Calculated properties

[HSE] 4H-silicon carbide, C vacancy next to Sc substituting for Si (V_C–Sc_Si), 4H polytype, charge -2, spin 1/2, on the hexagonal site of C and the quasi-cubic site of Si, about Cs symmetry, nucleus: C with 4 Si at 1.85 to 1.90 Å, 3.58 Å from the atom with the most spin, mean of 2 alike: principal ¹³C hyperfine coupling constant of smallest magnitude = 6.94 MHz, intermediate-magnitude principal value of the ¹³C hyperfine tensor = 7.37 MHz, A(¹³C) principal value (largest in magnitude) = 12.8 MHz, core-polarization correction to the ¹³C Fermi-contact hyperfine coupling = -1.37 MHz
[HSE] C (space group Fd-3m), Ge on C's site next to a vacancy of C, charge -1, spin 1/2, about C2h symmetry, nucleus: C with 4 C at 1.52 to 1.55 Å, 2.44 Å from the atom with the most spin, mean of 4 alike: principal ¹³C hyperfine coupling constant of smallest magnitude = 7.07 MHz, intermediate-magnitude principal value of the ¹³C hyperfine tensor = 7.19 MHz, A(¹³C) principal value (largest in magnitude) = 13.0 MHz, core-polarization correction to the ¹³C Fermi-contact hyperfine coupling = -1.95 MHz